First-principles data

Task: estimate the DFT (r2SCAN) result for N substituting for O (site 4 of 8) in MgCdZn2O4 (P3m1) (12.5% N).
Answer: calculated gap between filled and empty levels 0.000 eV

Task: estimate the DFT (r2SCAN) result for Ce substituting for La in pyrochlore La2Ti2O7 (Fd-3m) (1 in 8).
Answer: net spin moment of the cell 1 μB and largest spin moment on one atom 0.862 μB

Q: What does PW91 give for the (100) surface of rutile VO2 (P42/mnm) (6.8 Å film)?
A: The work function is 5.70 eV.
Measurements on VO2 (P21/c) find a work function of 4.81 eV.

Q: What does DFT (PBEsol) give for Li4BaN2 (I41/amd)?
A: The mean electron effective mass is 0.29 m_e.

Q: What does HSE06@PBE give for a 2D sheet of BiSbSeTe2 (R3m) (2 layers) (remark: doubtful)?
A: The electron affinity is 4.40 eV.

Q: What does EAM (force field) give for the (10-11) surface of Pd2Cu3 (R-3m) (7.0 Å film)?
A: The surface energy is 1.69 J/m2.

Q: What does DFT (LDA) give for a neutral vacancy on the W sublattice (V_{W}) in NbW2CN2 (P-6m2) (24-atom cell, from the pure elements)?
A: The formation energy is 3.28 eV.

Task: estimate the DFT (LDA) result for the (11-20) surface of BaSi2 (P6/mmm) (8.2 Å film) (remark: doubtful: it includes the strain energy of another functional's geometry).
Answer: surface energy 0.60 J/m2

Q: What does DFT (PBEsol) give for the (11-20) surface of BAlP2 (R3m) (7.0 Å film)?
A: The mean distance to the nearest neighbour is 2.040 Å, the distance between the film's outermost nuclei is 6.204 Å and the shortest distance between two atoms is 1.933 Å.

Task: estimate the PET-OMAD-S (machine-learned potential) result for the (001) surface of C49 HfSi2 (Cmcm) (5.5 Å film).
Answer: surface energy 1.83 J/m2

Task: estimate the rVV10 result for a neutral H interstitial in PtSSe (P-3m1) (24-atom cell).
Answer: density of states within about 0.4 eV of the Fermi level 0.233 states/eV per atom

Q: What does PBE+D3(BJ) give for Nb2W2S5Te3 (Cm)?
A: The energy of mixing from W4S5Te3 and Nb4S5Te3 in the Cm structure is 4.988 meV/atom.

Task: estimate the rev-vdW-DF2 result for a 2D sheet of Ga2Se2Te (R-3m) (3 layers).
Answer: density of states within about 0.2 eV of the Fermi level 0.291 states/eV per atom

Task: estimate the DFT (PBE) result for the (11-20) surface of wurtzite MgTe (P63mc) (9.2 Å film).
Answer: mean distance to the nearest neighbour 2.760 Å, distance between the film's outermost nuclei 7.308 Å and shortest distance between two atoms 2.737 Å

Q: What does LAK give for Hf2SnSiO8 (I-4m2)?
A: The formation energy is -3.10 eV/atom.

Q: What does DFT (LDA) give for a 2D sheet of tetradymite-type Bi2Se2Te (1 layer)?
A: The electron affinity is 4.90 eV.